rhombohedral HfSnO3 (space group R-3) was studied in DFT-LDA, where its computed band gap equals 2.15 eV.

trigonal NbBaSbO6 (space group P312) was studied in GW (G0W0 from PBE), where its computed band gap equals 4.12 eV.

The (10-10) surface of layered hexagonal AlN (space group P63/mmc) (5.7 Å film) was studied in PBE+D3, where its computed band gap equals 1.78 eV. In experiments on bulk AlN (P63mc), the band gap is 6.28 eV.

BaZrPI (space group R3m) was studied in GGA-PBE, where its computed band gap equals 0.00 eV.